{"compound": "(11-1) monoclinic Ge2 N6 Sr5 surface", "space_group": "C2/m", "method": "r²SCAN", "surface energy [J/m2]": 0.70}
{"compound": "Ba5Sn3", "space_group": "I4/mcm", "method": "r²SCAN", "bulk modulus [GPa]": 23}
{"compound": "(210) cubic P1 Sb1 surface", "space_group": "Fm-3m", "method": "r²SCAN", "remark": "perhaps lowered by a distortion", "surface energy [J/m2]": 0.26}
{"compound": "orthorhombic O3 Pd1 Zn2", "space_group": "Immm", "system": "carriers: electrons", "method": "HSE06", "limited density-of-states mass of the electrons in HSE06 [mₑ]": 0.69}